Al2NiPd3Zr2(11-20) slab (P3m1), film thickness 6.3 Å by hybrid DFT (HSE06) -> theoretical band gap 0.00 eV
Sn2CdPbTe4(0 1 0) slab (C2/m), film thickness 11.1 Å by hybrid DFT (HSE06) -> theoretical band gap 0.63 eV
Nb3ZrCN3(11-20) slab (P3m1), film thickness 6.1 Å by DFT-PBEsol -> theoretical band gap 0.00 eV
AlGaAgCuTe4 (C2) by evGW0@r2SCAN -> theoretical band gap 0.93 eV
Pd7ScAs2(1 0 0) slab (I4/mmm), film thickness 8.0 Å by hybrid DFT (HSE06) -> theoretical band gap 0.00 eV
IrCs2Cl4Br2(1 0 0) slab (I4/mmm), film thickness 11.1 Å by hybrid DFT (HSE06) (remark: doubtful: the cells may be in different spin or electronic states, so their differences needn't come from the stated change) -> theoretical band gap 0.98 eV
AlBNP (P3m1), (11-20) surface, 7.9 Å film by TPSS -> theoretical band gap 1.88 eV
GaAlW2Se8 (Cm) by hybrid DFT (HSE06) -> theoretical band gap 0.00 eV
AlAu2(0 1 0) slab (Cmc21), film thickness 13.3 Å by DFT (r2SCAN) -> theoretical band gap 0.00 eV; vs experiment: bulk AlAu2 (phase not stated): band gap = 0 eV (metallic, no gap)
Zr4Ag3 (I4/mmm) by v2-sregTM -> theoretical band gap 0.00 eV
ZnGdPO(11-20) slab (R-3m), film thickness 9.7 Å by hybrid DFT (HSE06) -> theoretical band gap 1.88 eV
RhCaP(0 0 1) slab (P213), film thickness 12.3 Å by DFT (r2SCAN) -> theoretical band gap 0.00 eV
Ga2PtRh2IrMn2 (P-4m2) by hybrid DFT (HSE06) -> theoretical band gap 0.00 eV
NiGeO3 (R-3) by HSE03 -> theoretical band gap 4.48 eV
Al4InP3Sb2(11-20) slab (R3m), film thickness 8.2 Å by WC -> theoretical band gap 0.93 eV
BiTi4N2S(11-20) slab (P-6m2), film thickness 8.0 Å by hybrid DFT (HSE06) -> theoretical band gap 0.00 eV
InGa3Te2Se2 (P1) by B3LYP -> theoretical band gap 1.35 eV
Al4CdMnO8 (F-43m) by DD-r2SCANH -> theoretical band gap 5.29 eV
Pd5PtGeSi2(0 1 0) slab (Amm2), film thickness 16.7 Å by HSE12s -> theoretical band gap 0.00 eV
AlCuNiIr (F-43m) by DFT-PBEsol -> theoretical band gap 0.00 eV
Y3RhPd2InSn2 (Amm2), (110) surface, 5.3 Å film by hybrid DFT (HSE06) -> theoretical band gap 0.00 eV
AlInSc4(11-20) slab (P-6m2), film thickness 7.4 Å by hybrid DFT (HSE06) -> theoretical band gap 0.00 eV
MgSnCoF6 (P312), (11-20) surface, 5.3 Å film by hybrid DFT (HSE06) -> theoretical band gap 5.04 eV
TaNbWRu (F-43m), (110) surface, 6.7 Å film by TASK -> theoretical band gap 0.00 eV
InSe, (001)-oriented film, roughly 9 Å in thickness, outermost In sites occupied by Ga by hybrid DFT (HSE06) -> theoretical band gap 0.00 eV
MgPb2S2Se (P-3m1) by hybrid DFT (HSE06) -> theoretical band gap 0.81 eV
Pt2Mg5(0 0 1) slab (C2/c), film thickness 11.2 Å by hybrid DFT (HSE06) -> theoretical band gap 0.00 eV
Y2Au2Zn3 (C2/m) by HSE12 -> theoretical band gap 0.00 eV
AlCr(0 1 0) slab (Pnma), film thickness 4.1 Å by PBEsol+SOC -> theoretical band gap 0.00 eV
KAs(0 0 1) slab (P212121), film thickness 5.8 Å by r2SCAN+D3(BJ) -> theoretical band gap 1.20 eV
Zn2SeTe (P3m1) by hybrid DFT (HSE06) -> theoretical band gap 1.48 eV; vs experiment: ZnSe0.5Te0.5 (alloy, F-43m): band gap = 2.12 eV
PtCoLa2Ge4(0 1 0) slab (Amm2), film thickness 4.3 Å by DFT-PBEsol -> theoretical band gap 0.00 eV